Simulation summary

- TaV3Ga2C2 in P3m1: GGA-PBEsol wavenumber of the lowest-lying optical phonon at the Brillouin zone centre (negative if imaginary) 87.20 cm^-1, basal-plane resistivity due to electron-phonon scattering at 300 K 17.78 uOhm cm, ρ_c (phonon-limited, 300 K) 45.59 uOhm cm, λ_ep 0.307, 300 K electron mean free path 6.009 nm
- Mg2BrI3 in Pm, +3% uniaxial strain along [010]: rVV10 volume per atom 33.5 Å³/atom
- IrNi5 in Cmmm: PBEsol+DMFT largest lasting magnetic moment of any d shell in the paramagnetic regime 0.231 μ_B, highest instantaneous on-site magnetic moment of the d electrons 1.057 μ_B, quasiparticle mass enhancement factor m*/m_b 1.690
- HfO2 in Pca21, +2.4% shear strain between [100] and [010]: PET-OMat-S (machine-learned potential) elastic strain energy 2.471 meV per atom, tangential stress 2.950 GPa
- Ta7Ir in Pm-3: PET-MAD-S 1.6 (machine-learned potential) (remark: without LO-TO splitting) highest Γ-point phonon frequency 226 cm^-1
- BaTiTa2O8 in P-3m1: HSE formation enthalpy -3.00 eV per atom
- BaCrNiAs2 in I-4m2, +3.6% biaxial strain in the (100) plane, other dimensions held: DFT-LDA magnetization M 0.40 Bohr magnetons per atom
- Ca2CdAsSb in Cmc21: GGA-PBEsol wavenumber of the lowest-lying optical phonon at the Brillouin zone centre (negative if imaginary) 52.56 cm^-1